Computed values

With PBEsol, we obtain for ordered SrCaMgAs0.5P1.5 in Cm (under +2.25% shear between [001] and [010]) a total energy per atom referenced to zero strain of 1.541 meV/atom and a shear stress component of 0.895 GPa.